Within HSE06, BaAg2VS4 (I222) is found to have a net magnetic moment μ of 0.13 μB per atom.
Within PBEsol, Hf3O (11-20) (No. 182) (11.0 Å film) is found to have a work function Φ of 3.48 eV.